Relaxed structures from a DFT study of these cases:
- an N vacancy with added H near the interface of Al2O3 on GaN(0001)
- an N vacancy near the interface of Al2O3 on GaN(0001)

They can include metastable forms and reference structures, such as a clean host or a free molecule. Learned potentials proposed many of the starting structures, and made any amorphous part.

A periodic cell (Al52Ga75H5N74O79, charge +2), relaxed in r2SCAN:
285
Lattice="11.4785 0 0 -0.4415 11.47 0 -0.3313 -0.3754 23.6772" pbc="T T T"
N 8.725 2.493 0.148
N 2.52 4.021 0.08
N 6.99 8.496 0.147
N 0.794 10.091 0.057
N 6.544 0.162 0.235
N 0.327 1.701 0.199
N 10.918 4.809 0.158
N 4.78 6.271 0.217
N 3.907 9.367 0.188
N 1.692 7.067 0.264
N 10.017 7.812 0.31
N 9.146 10.904 0.291
Ga 5.159 1.479 0.691
Ga 2.156 2.205 0.72
Ga 10.489 3.021 0.82
Ga 7.353 3.791 0.764
Ga 4.305 4.469 0.772
Ga 1.223 5.257 0.833
Ga 5.668 9.807 0.843
Ga 2.549 10.635 0.767
Ga 10.966 11.345 0.819
Ga 8.291 0.732 0.887
Ga 9.529 6.002 0.881
Ga 6.589 6.712 0.859
Ga 3.486 7.585 0.853
Ga 0.35 8.357 0.864
Ga 8.686 9.096 0.913
N 5.186 1.446 2.664
N 2.109 2.207 2.679
N 10.499 2.977 2.746
N 7.392 3.737 2.717
N 4.306 4.488 2.72
N 2.542 10.625 2.718
N 10.95 11.379 2.75
N 8.284 0.699 2.794
N 1.223 5.268 2.76
N 9.603 6.019 2.802
N 6.53 6.79 2.786
N 3.434 7.567 2.775
N 0.346 8.332 2.781
N 8.719 9.097 2.82
N 5.652 9.851 2.765
Ga 6.502 0.185 3.388
Ga 3.429 0.94 3.358
Ga 0.355 1.698 3.384
Ga 8.729 2.482 3.411
Ga 5.627 3.212 3.367
Ga 2.545 3.977 3.383
Ga 10.945 4.751 3.425
Ga 7.836 5.503 3.43
Ga 4.75 6.272 3.391
Ga 1.668 7.049 3.421
Ga 10.055 7.816 3.429
Ga 6.957 8.58 3.446
Ga 3.868 9.361 3.397
Ga 0.794 10.117 3.42
Ga 9.179 10.89 3.425
N 6.512 0.181 5.325
N 3.42 0.936 5.308
N 0.342 1.692 5.329
N 8.733 2.469 5.348
N 5.638 3.222 5.31
N 2.536 3.983 5.33
N 4.752 6.288 5.329
N 3.864 9.357 5.335
N 10.937 4.749 5.361
N 7.842 5.514 5.355
N 1.657 7.043 5.355
N 10.055 7.81 5.362
N 6.961 8.591 5.371
N 0.778 10.104 5.352
N 9.177 10.882 5.359
Ga 4.309 4.497 5.949
Ga 11.385 -0.087 6.008
Ga 8.28 0.678 5.987
Ga 5.18 1.443 5.967
Ga 2.1 2.199 5.988
Ga 10.505 2.961 6
Ga 7.398 3.732 5.987
Ga 1.221 5.261 6.007
Ga 9.608 6.025 5.997
Ga 6.521 6.798 5.981
Ga 3.425 7.568 5.97
Ga 0.34 8.322 6.009
Ga 8.74 9.095 6.004
Ga 5.628 9.873 5.986
Ga 2.538 10.628 5.987
N 8.282 0.666 7.931
N 5.168 1.446 7.905
N 2.089 2.194 7.94
N 10.509 2.95 7.949
N 7.403 3.734 7.926
N 4.31 4.508 7.883
N 9.599 6.019 7.935
N 6.532 6.816 7.914
N 3.419 7.572 7.909
N 8.755 9.091 7.943
N 5.625 9.885 7.924
N 2.523 10.623 7.927
N -0.086 -0.103 7.953
N 1.21 5.258 7.967
N 0.339 8.309 7.952
Ga 5.623 3.225 8.523
Ga 2.565 3.976 8.541
Ga 4.759 6.301 8.5
Ga 6.968 8.618 8.537
Ga 3.855 9.362 8.549
Ga 6.502 0.205 8.58
Ga 3.416 0.922 8.583
Ga 0.336 1.661 8.625
Ga 8.731 2.447 8.557
Ga 10.899 4.745 8.589
Ga 7.832 5.528 8.572
Ga 1.671 7.054 8.585
Ga 10.057 7.788 8.598
Ga 0.78 10.081 8.622
Ga 9.185 10.88 8.596
N 4.77 6.322 10.417
N 6.472 0.262 10.53
N 3.389 0.909 10.533
N 8.736 2.45 10.489
N 5.616 3.241 10.452
N 2.596 3.97 10.494
N 7.801 5.532 10.53
N 10.057 7.755 10.545
N 6.976 8.669 10.466
N 3.845 9.375 10.483
N 9.205 10.889 10.54
N 0.326 1.624 10.608
N 10.871 4.742 10.56
N 1.692 7.025 10.565
N 0.786 10.015 10.582
Ga 7.386 3.715 11.043
Ga 1.221 5.209 10.996
Ga 2.103 2.199 11.144
Ga 10.474 2.924 11.138
Ga 4.367 4.559 11.06
Ga 6.497 6.869 11.079
Ga 3.481 7.591 11.087
Ga 8.763 9.113 11.097
Ga 5.619 9.93 11.072
Ga 8.271 0.672 11.196
Ga 5.111 1.518 11.184
Ga 0.33 8.232 11.247
Ga 2.524 10.598 11.206
Ga 9.529 6.02 11.262
Ga -0.52 11.267 11.308
H 8.315 0.625 12.731
O 1.131 5.001 12.829
O 6.563 7.386 12.848
O 7.315 3.332 12.861
O 4.817 4.801 12.894
O 3.887 7.531 12.891
O 9.063 8.973 12.929
O 5.314 10.029 12.884
O 4.668 1.978 12.982
O 1.829 2.393 12.974
O 10.425 2.991 13.083
O 9.028 6.143 13.121
O 0.218 7.836 13.146
O -0.26 10.701 13.113
O 2.538 10.803 13.086
Al 8.127 7.678 13.65
Al 5.62 3.327 13.723
Al 0.577 3.536 13.754
Al 5.285 8.423 13.797
Al 8.753 2.895 13.863
Al 4.065 6.08 13.889
Al 0.873 6.373 13.902
Al 4.135 10.926 13.961
Al 10.566 9.188 14.062
Al 2.98 2.319 14.334
Al 1.136 11.071 14.316
O 2.461 6.19 14.727
O 8.699 1.344 14.772
O -0.251 5.273 14.836
O 6.956 8.639 14.848
O 4.132 3.594 14.933
Al 9.389 5.745 14.863
O 5.587 0.481 14.994
O 4.257 9.447 14.982
O 8.973 4.052 15.136
O 5.066 6.862 15.093
O 9.632 7.636 15.083
O 0.488 0.737 15.226
O 3.137 0.695 15.164
O 6.67 2.978 15.195
O 0.699 9.542 15.235
O 9.455 10.258 15.238
O 1.457 3.1 15.283
Al 10.204 0.513 15.371
Al 7.059 1.195 15.574
O 7.563 5.984 15.694
Al 7.948 9.674 15.914
Al 6.493 7.347 16.118
Al 7.464 4.242 16.213
Al 2.513 6.546 16.448
Al 4.538 0.863 16.472
Al 0.703 2.035 16.592
Al 4.258 3.965 16.633
Al -0.058 5.187 16.619
O 7.253 11.111 16.564
Al 4.107 9.214 16.669
O 10.387 1.538 16.806
O 0.794 6.713 16.793
Al 9.56 7.642 16.944
O 2.679 8.233 16.875
Al 0.954 8.886 16.86
O 9.807 5.875 16.971
O 7.951 8.326 17.088
O 6.167 1.483 17.199
O 5.858 4.534 17.227
O 3.817 2.376 17.256
O 3.173 5.208 17.393
O 5.357 8.105 17.368
O 0.157 3.671 17.478
O 10.726 8.849 17.464
O 4.012 10.797 17.484
O 8.518 3.837 17.712
Al 9.522 2.448 17.991
Al 7.127 0.375 18.061
O 1.545 1.446 18.142
O 1.518 9.815 18.454
Al 9.109 5.362 18.607
O 8.486 1.185 18.75
Al 3.212 2.3 18.902
Al 5.769 4.658 18.976
O 9.564 7.148 19.121
Al 5.058 7.714 19.061
Al 10.288 9.367 19.098
Al 1.547 -0.033 19.169
O 5.914 10.835 19.29
O -0.627 11.073 19.268
Al 0.317 3.497 19.352
O 2.148 3.693 19.4
O 10.705 4.966 19.45
Al 2.902 5.346 19.373
O 4.63 6.034 19.362
O 8.698 10.139 19.425
Al 4.092 10.678 19.37
O 10.545 2.24 19.461
O 1.637 6.651 19.452
O 3.742 8.842 19.463
O 3.386 0.616 19.612
O 7.451 5.142 19.552
Al 1.918 8.459 19.647
Al 9.867 0.533 19.672
O 4.816 3.309 19.676
Al -0.24 6.679 19.834
Al 7.111 9.706 19.875
O 6.502 8.098 19.951
O 0.065 8.504 20.078
H 8.157 6.997 20.599
O 1.567 -0.265 21.134
Al 7.447 4.385 21.135
O 6.923 2.612 21.273
O 0.536 3.639 21.323
O 3.075 5.163 21.319
O 3.982 10.656 21.346
O 9.31 0.639 21.418
O 2.016 8.668 21.468
O 3.424 2.309 21.58
Al 5.161 3.033 21.566
O 9.065 3.839 21.585
O 5.818 4.841 21.646
O 10.833 6.338 21.591
O 8.094 7.016 21.584
Al 3.149 0.475 21.685
O 4.813 7.668 21.748
O 7.215 9.777 21.654
O 10.049 9.293 21.788
Al 0.48 9.624 21.794
Al 2.233 3.669 21.862
Al 6.589 8.097 21.914
Al 8.473 2.128 21.98
Al 10.657 4.565 21.961
Al 4.479 5.939 22.044
Al 3.641 9.03 22.009
Al 9.722 7.562 22.185
Al 8.757 10.473 22.154
H 6.24 -0.282 22.894
H -0.012 1.311 22.855
H 1.361 6.723 22.921
N 5.293 2.878 23.634
N 3.089 0.524 23.657

A periodic cell (Al52Ga75H5N74O79, charge +2), relaxed in r2SCAN:
285
Lattice="11.4785 0 0 -0.4415 11.47 0 -0.3313 -0.3754 23.6772" pbc="T T T"
N 0.795 10.096 0.047
N 8.732 2.521 0.122
N 2.517 4.02 0.08
N 10.908 4.815 0.141
N 6.547 0.195 0.226
N 0.331 1.708 0.196
N 4.779 6.286 0.192
N 6.979 8.534 0.171
N 3.911 9.386 0.193
N 1.692 7.074 0.255
N 10.033 7.828 0.317
N 9.153 10.915 0.289
Ga 5.172 1.512 0.675
Ga 2.153 2.207 0.724
Ga 10.483 3.023 0.802
Ga 7.389 3.788 0.795
Ga 4.292 4.492 0.774
Ga 1.214 5.264 0.818
Ga 3.482 7.603 0.847
Ga 5.671 9.845 0.842
Ga 2.547 10.644 0.767
Ga 10.969 11.353 0.814
Ga 8.301 0.758 0.866
Ga 9.541 6.024 0.888
Ga 6.574 6.768 0.888
Ga 0.349 8.37 0.86
Ga 8.692 9.111 0.913
N 5.189 1.472 2.651
N 2.111 2.219 2.68
N 10.501 2.989 2.737
N 7.397 3.749 2.732
N 4.304 4.508 2.719
N 1.222 5.279 2.748
N 2.543 10.639 2.717
N 10.954 11.39 2.747
N 8.289 0.716 2.782
N 9.607 6.032 2.806
N 6.525 6.809 2.803
N 3.436 7.58 2.768
N 0.352 8.345 2.781
N 8.722 9.111 2.823
N 5.652 9.875 2.767
Ga 6.508 0.208 3.381
Ga 3.434 0.954 3.353
Ga 0.356 1.709 3.38
Ga 8.737 2.491 3.414
Ga 5.625 3.231 3.369
Ga 2.542 3.991 3.379
Ga 10.947 4.759 3.422
Ga 7.839 5.521 3.434
Ga 4.745 6.287 3.399
Ga 1.669 7.06 3.415
Ga 10.06 7.832 3.428
Ga 6.958 8.605 3.449
Ga 3.871 9.377 3.394
Ga 0.797 10.13 3.42
Ga 9.181 10.905 3.42
N 6.514 0.196 5.321
N 3.425 0.948 5.303
N 0.345 1.703 5.325
N 5.639 3.235 5.31
N 2.538 3.995 5.326
N 4.753 6.3 5.333
N 3.867 9.368 5.333
N 8.737 2.48 5.35
N 10.941 4.759 5.358
N 7.844 5.527 5.357
N 1.661 7.053 5.35
N 10.059 7.821 5.361
N 6.963 8.605 5.373
N 0.782 10.116 5.352
N 9.179 10.895 5.356
Ga 11.387 -0.075 6.005
Ga 8.281 0.689 5.987
Ga 5.183 1.456 5.968
Ga 2.103 2.209 5.984
Ga 10.509 2.972 6
Ga 7.4 3.743 5.985
Ga 4.31 4.508 5.95
Ga 1.224 5.271 6.006
Ga 9.613 6.036 5.995
Ga 6.523 6.811 5.98
Ga 3.426 7.581 5.971
Ga 0.344 8.333 6.006
Ga 8.744 9.107 6.001
Ga 5.629 9.888 5.986
Ga 2.542 10.64 5.986
N 8.281 0.674 7.932
N 5.17 1.456 7.907
N 2.093 2.203 7.936
N 10.513 2.959 7.949
N 7.405 3.742 7.923
N 4.312 4.516 7.883
N 9.605 6.027 7.933
N 6.535 6.824 7.912
N 3.421 7.582 7.908
N 0.344 8.318 7.949
N 8.76 9.098 7.94
N 5.627 9.895 7.925
N 2.529 10.633 7.927
N -0.083 -0.094 7.95
N 1.215 5.267 7.965
Ga 5.625 3.235 8.525
Ga 2.568 3.983 8.543
Ga 4.761 6.309 8.499
Ga 6.972 8.626 8.531
Ga 6.501 0.214 8.586
Ga 3.419 0.933 8.586
Ga 0.341 1.67 8.623
Ga 8.733 2.456 8.553
Ga 10.904 4.754 8.588
Ga 7.837 5.535 8.568
Ga 1.675 7.063 8.585
Ga 10.063 7.796 8.595
Ga 3.858 9.369 8.552
Ga 0.785 10.089 8.616
Ga 9.188 10.887 8.591
N 4.773 6.327 10.414
N 6.466 0.265 10.542
N 3.389 0.922 10.538
N 8.736 2.456 10.485
N 5.618 3.248 10.454
N 2.599 3.975 10.495
N 7.809 5.535 10.524
N 10.066 7.759 10.543
N 6.982 8.669 10.459
N 3.849 9.375 10.489
N 9.206 10.893 10.534
N 0.331 1.631 10.607
N 10.878 4.747 10.56
N 1.696 7.032 10.563
N 0.795 10.022 10.575
Ga 7.388 3.721 11.041
Ga 1.228 5.218 10.996
Ga 10.476 2.929 11.13
Ga 4.369 4.567 11.066
Ga 6.503 6.868 11.069
Ga 3.485 7.589 11.098
Ga 8.768 9.114 11.091
Ga 5.626 9.923 11.07
Ga 8.274 0.677 11.188
Ga 5.106 1.532 11.197
Ga 2.103 2.211 11.159
Ga 0.338 8.24 11.246
Ga 2.53 10.607 11.2
Ga 9.535 6.023 11.261
Ga -0.518 11.271 11.294
H 8.326 0.633 12.722
O 1.165 5.015 12.83
O 6.577 7.368 12.837
O 7.311 3.339 12.861
O 4.809 4.811 12.896
O 3.87 7.498 12.904
O 9.069 8.964 12.92
O 5.334 9.972 12.886
O 4.646 2.025 12.989
O 1.817 2.409 12.995
O 10.42 2.995 13.067
O 9.036 6.133 13.118
O -0.248 10.695 13.088
O 2.563 10.823 13.085
O 0.238 7.85 13.153
Al 8.137 7.666 13.643
Al 5.619 3.351 13.724
Al 8.753 2.879 13.844
Al 0.557 3.562 13.759
Al 5.297 8.36 13.802
Al 4.031 6.053 13.926
Al 0.874 6.376 13.907
Al 4.16 10.843 13.945
Al 10.572 9.187 14.049
Al 2.984 2.351 14.343
Al 1.138 11.127 14.282
O 8.671 1.327 14.749
O -0.261 5.246 14.797
O 2.435 6.199 14.785
O 6.969 8.608 14.849
Al 9.377 5.732 14.87
O 5.554 0.453 14.966
O 4.114 3.648 14.95
O 4.254 9.391 14.986
O 0.431 0.774 15.148
O 8.987 4.014 15.132
O 5.086 6.84 15.079
O 9.677 7.628 15.077
O 3.078 0.741 15.194
O 6.646 2.958 15.198
O 0.741 9.625 15.23
O 9.456 10.233 15.217
Al 10.16 0.487 15.345
O 1.408 3.135 15.318
Al 7.035 1.161 15.56
O 7.558 5.944 15.644
Al 7.965 9.635 15.923
Al 6.515 7.31 16.115
Al 7.479 4.209 16.205
Al 4.519 0.826 16.454
Al 2.438 6.489 16.526
O 7.252 11.08 16.546
Al 0.639 1.981 16.552
Al -0.101 5.042 16.577
Al 4.302 3.962 16.659
Al 4.086 9.143 16.672
O 10.352 1.433 16.82
O 9.78 5.825 16.892
O 2.6 8.209 16.881
Al 1 9.111 16.882
O 0.777 6.457 16.966
Al 9.649 7.622 16.955
O 7.996 8.27 17.071
O 6.147 1.43 17.18
O 5.898 4.52 17.239
O 3.831 2.369 17.252
O 5.351 8.046 17.369
O 10.793 8.895 17.426
O 0.016 3.548 17.495
O 3.252 5.209 17.453
O 3.978 10.752 17.452
O 8.513 3.812 17.718
Al 9.562 2.438 17.992
Al 7.139 0.353 18.057
O 1.508 1.366 18.081
Al 9.117 5.376 18.537
O 1.564 9.845 18.49
O 8.49 1.179 18.74
Al 3.028 2.198 18.775
Al 5.867 4.642 18.986
O 9.696 7.202 18.968
Al 5.092 7.689 19.08
Al 10.262 9.294 19.093
Al 1.508 -0.062 19.216
Al 4.074 10.66 19.34
O 5.899 10.791 19.255
O -0.648 11.021 19.29
Al 0.276 3.494 19.379
O 2.122 3.647 19.359
O 10.675 4.96 19.435
Al 2.958 5.289 19.379
O 3.756 8.811 19.443
O 8.68 10.115 19.394
O 10.552 2.204 19.497
O 7.492 5.274 19.49
O 4.703 6.007 19.465
O 1.696 6.613 19.511
O 3.349 0.603 19.58
Al 9.846 0.503 19.679
O 4.911 3.379 19.746
Al 1.946 8.428 19.656
Al -0.196 6.663 19.793
Al 7.104 9.691 19.887
O 6.521 8.079 19.978
O 0.102 8.492 20.072
O 1.548 -0.282 21.146
Al 7.748 5.237 21.206
O 6.735 2.055 21.334
O 0.529 3.659 21.318
O 3.118 5.093 21.313
O 3.959 10.654 21.319
O 9.314 0.653 21.424
Al 5.177 2.764 21.432
O 10.777 6.324 21.548
O 2.033 8.658 21.478
O 3.398 2.253 21.565
O 8.913 3.941 21.579
Al 3.124 0.443 21.698
O 7.241 9.755 21.663
O 6.027 4.95 21.799
O 8.044 6.879 21.769
O 4.825 7.686 21.757
O 10.027 9.261 21.766
Al 0.466 9.586 21.78
Al 8.333 2.146 21.917
Al 2.238 3.632 21.872
Al 10.612 4.551 21.947
Al 6.633 8.073 21.921
Al 4.445 5.982 22.015
Al 3.652 9.042 22.017
Al 8.767 10.49 22.149
Al 9.659 7.535 22.175
H 6.073 4.522 22.694
H 6.257 -0.219 22.883
H -0.024 1.31 22.852
H 1.355 6.739 22.912
N 5.301 2.955 23.609
N 3.096 0.533 23.662

A periodic cell (Al52Ga75H5N74O79, charge +2), relaxed in r2SCAN:
285
Lattice="11.4785 0 0 -0.4415 11.47 0 -0.3313 -0.3754 23.6772" pbc="T T T"
N 0.794 10.091 0.044
N 8.718 2.509 0.134
N 2.519 4.019 0.084
N 10.893 4.808 0.117
N 6.549 0.172 0.228
N 0.332 1.699 0.188
N 4.793 6.266 0.203
N 1.694 7.064 0.249
N 6.986 8.514 0.162
N 3.914 9.366 0.183
N 10.03 7.81 0.306
N 9.154 10.899 0.291
Ga 5.173 1.497 0.689
Ga 2.161 2.2 0.717
Ga 10.484 3.01 0.79
Ga 7.35 3.809 0.761
Ga 4.308 4.476 0.78
Ga 1.22 5.257 0.823
Ga 3.493 7.583 0.839
Ga 5.672 9.82 0.839
Ga 2.555 10.635 0.754
Ga 10.973 11.344 0.813
Ga 8.295 0.729 0.887
Ga 9.511 6.01 0.878
Ga 6.575 6.744 0.874
Ga 0.348 8.359 0.851
Ga 8.693 9.09 0.915
N 5.192 1.455 2.663
N 2.113 2.21 2.675
N 10.503 2.982 2.723
N 7.397 3.747 2.715
N 4.306 4.498 2.725
N 1.22 5.271 2.745
N 2.546 10.63 2.708
N 10.957 11.384 2.744
N 8.291 0.705 2.79
N 9.608 6.023 2.796
N 6.531 6.798 2.794
N 3.438 7.569 2.763
N 0.353 8.338 2.772
N 8.726 9.101 2.822
N 5.655 9.861 2.764
Ga 6.506 0.193 3.387
Ga 3.435 0.944 3.353
Ga 0.359 1.703 3.375
Ga 8.735 2.491 3.402
Ga 5.63 3.221 3.366
Ga 2.545 3.981 3.378
Ga 10.946 4.752 3.418
Ga 7.841 5.511 3.43
Ga 4.75 6.278 3.395
Ga 1.672 7.054 3.412
Ga 10.065 7.82 3.424
Ga 6.962 8.591 3.445
Ga 3.872 9.366 3.389
Ga 0.802 10.122 3.415
Ga 9.188 10.894 3.422
N 6.519 0.188 5.323
N 3.427 0.943 5.303
N 0.349 1.7 5.321
N 8.743 2.477 5.339
N 5.644 3.23 5.308
N 2.54 3.99 5.324
N 4.757 6.296 5.33
N 1.665 7.048 5.348
N 3.87 9.363 5.329
N 0.787 10.113 5.349
N 10.945 4.754 5.354
N 7.85 5.523 5.352
N 10.065 7.816 5.357
N 6.969 8.598 5.37
N 9.187 10.889 5.355
Ga 4.313 4.504 5.946
Ga -0.083 -0.077 6.006
Ga 8.289 0.686 5.979
Ga 5.186 1.451 5.966
Ga 2.106 2.206 5.984
Ga 10.513 2.967 5.999
Ga 7.407 3.739 5.979
Ga 1.228 5.267 6.006
Ga 9.617 6.032 5.993
Ga 6.527 6.805 5.978
Ga 3.431 7.577 5.97
Ga 0.349 8.33 6.004
Ga 8.749 9.102 5.999
Ga 5.633 9.879 5.981
Ga 2.547 10.636 5.986
N 8.294 0.675 7.922
N 5.176 1.454 7.904
N 2.099 2.204 7.936
N 10.522 2.957 7.949
N 7.415 3.743 7.915
N 4.314 4.516 7.879
N 9.611 6.028 7.93
N 6.541 6.821 7.91
N 3.428 7.582 7.909
N 0.35 8.321 7.949
N 8.768 9.099 7.937
N 5.632 9.889 7.919
N 2.535 10.635 7.928
N -0.072 -0.09 7.954
N 1.221 5.266 7.967
Ga 8.74 2.456 8.549
Ga 5.634 3.238 8.515
Ga 2.574 3.98 8.549
Ga 4.767 6.306 8.499
Ga 6.979 8.623 8.526
Ga 6.515 0.209 8.568
Ga 3.423 0.936 8.59
Ga 0.354 1.673 8.635
Ga 10.908 4.754 8.587
Ga 7.844 5.534 8.566
Ga 1.68 7.064 8.582
Ga 10.069 7.797 8.594
Ga 3.863 9.371 8.553
Ga 0.793 10.092 8.622
Ga 9.197 10.889 8.589
N 5.631 3.259 10.436
N 4.779 6.327 10.417
N 6.494 0.255 10.513
N 3.398 0.931 10.541
N 8.743 2.46 10.48
N 2.603 3.976 10.505
N 7.816 5.539 10.521
N 10.073 7.764 10.543
N 6.992 8.669 10.454
N 3.854 9.384 10.491
N 9.218 10.899 10.533
N 0.35 1.642 10.626
N 10.881 4.752 10.558
N 1.7 7.039 10.56
N 0.804 10.032 10.584
Ga 7.394 3.726 11.043
Ga 1.232 5.223 10.991
Ga 10.479 2.934 11.13
Ga 4.376 4.563 11.067
Ga 6.51 6.871 11.066
Ga 3.489 7.594 11.089
Ga 8.775 9.121 11.087
Ga 5.639 9.926 11.058
Ga 8.284 0.681 11.183
Ga 5.147 1.523 11.164
Ga 2.124 2.218 11.205
Ga 0.343 8.25 11.244
Ga 2.54 10.623 11.212
Ga 9.538 6.029 11.262
Ga -0.51 11.283 11.3
H 8.332 0.657 12.721
O 1.146 5.04 12.824
O 6.574 7.379 12.834
O 4.788 1.922 12.94
O 7.315 3.366 12.864
O 4.773 4.782 12.913
O 3.871 7.508 12.895
O 9.069 8.983 12.919
O 5.352 9.988 12.878
O 1.813 2.454 13.053
O 10.4 3.007 13.067
O 9.034 6.152 13.119
O -0.251 10.729 13.101
O 2.565 10.863 13.104
O 0.237 7.881 13.156
Al 8.135 7.685 13.638
Al 5.597 3.302 13.71
Al 8.734 2.886 13.85
Al 0.504 3.613 13.766
Al 5.292 8.374 13.797
Al 4.023 6.065 13.916
Al 0.863 6.402 13.9
Al 4.185 10.88 13.916
Al 10.568 9.212 14.051
Al 1.133 11.165 14.297
Al 2.81 2.41 14.525
O 8.658 1.346 14.786
O -0.277 5.254 14.776
O 2.424 6.218 14.776
O 6.965 8.618 14.848
Al 9.359 5.747 14.876
O 5.504 0.465 15.015
O 4.081 3.598 14.965
O 4.245 9.413 14.968
O 8.976 4.024 15.135
O 5.077 6.852 15.07
O 9.676 7.643 15.081
O 0.408 0.812 15.175
O 6.628 2.962 15.197
O 0.733 9.665 15.239
O 9.446 10.244 15.223
O 2.995 0.783 15.268
Al 10.142 0.495 15.373
O 1.32 3.19 15.381
Al 7.001 1.173 15.577
O 7.544 5.953 15.647
Al 7.954 9.643 15.928
Al 6.503 7.321 16.109
Al 7.456 4.219 16.203
Al 4.473 0.846 16.492
Al 2.418 6.503 16.521
O 7.226 11.085 16.547
Al 0.616 1.963 16.635
Al -0.111 5.009 16.553
Al 4.289 3.963 16.669
Al 4.072 9.16 16.654
O 10.342 1.354 16.905
O 9.778 5.828 16.875
O 2.572 8.231 16.883
Al 1.005 9.182 16.892
O 0.769 6.408 16.979
Al 9.654 7.632 16.961
O 7.995 8.28 17.076
O 6.121 1.443 17.206
O 5.888 4.514 17.25
O 3.788 2.383 17.291
O 3.243 5.227 17.426
O 5.34 8.068 17.354
O 10.802 8.913 17.431
O -0.085 3.521 17.504
O 3.967 10.755 17.465
O 8.5 3.819 17.703
Al 9.533 2.449 17.977
Al 7.111 0.349 18.06
O 1.45 1.483 18.22
Al 9.123 5.388 18.522
O 1.557 9.91 18.501
O 8.451 1.19 18.746
Al 3.284 2.343 18.975
Al 5.834 4.635 19.006
O 9.698 7.184 18.951
Al 5.082 7.687 19.061
Al 10.295 9.355 19.087
Al 1.528 0.018 19.256
Al 0.314 3.449 19.347
O 5.909 10.762 19.256
O -0.645 11.08 19.336
O 2.135 3.713 19.364
Al 2.939 5.343 19.374
O 4.678 6.01 19.407
O 3.752 8.812 19.445
O 8.689 10.121 19.367
Al 4.082 10.658 19.355
O 10.687 4.946 19.452
O 7.505 5.229 19.478
O 1.687 6.653 19.497
O 3.395 0.627 19.609
O 10.41 2.304 19.579
Al 1.941 8.462 19.649
Al 9.803 0.503 19.672
O 4.825 3.318 19.677
Al -0.19 6.675 19.762
Al 7.12 9.651 19.857
O 6.526 8.043 19.956
O 0.1 8.515 20.055
H 9.318 3.469 20.518
O 1.579 -0.259 21.163
Al 7.588 5.197 21.21
O 6.716 2.098 21.301
O 0.558 3.624 21.318
O 3.115 5.126 21.321
O 3.98 10.631 21.327
O 9.275 0.592 21.425
O 9.001 3.835 21.403
O 10.808 6.34 21.538
O 2.03 8.665 21.471
O 3.436 2.302 21.559
Al 5.24 2.973 21.551
O 5.924 4.812 21.622
O 7.255 9.707 21.639
Al 3.179 0.468 21.691
O 8.027 6.806 21.773
O 4.835 7.641 21.754
O 10.027 9.23 21.762
Al 0.481 9.6 21.781
Al 2.264 3.651 21.875
Al 6.625 8.04 21.911
Al 8.246 1.961 21.986
Al 10.729 4.595 21.957
Al 4.521 5.903 22.025
Al 3.661 9.009 22.005
Al 9.644 7.507 22.165
Al 8.767 10.432 22.158
H -0.007 1.3 22.844
H 6.236 -0.249 22.884
H 1.372 6.732 22.906
N 3.106 0.528 23.657
N 5.291 2.907 23.652
